Benchmark for Rb2LiLuCl6 (Fm-3m)

Lattice constant a. Calculations give 10.16 Å with GGA-PBEsol and 10.25 Å with r²SCAN. Experiment gives 10.269 Å (elpasolite (cubic K2NaAlF6 type), powder X-ray diffraction).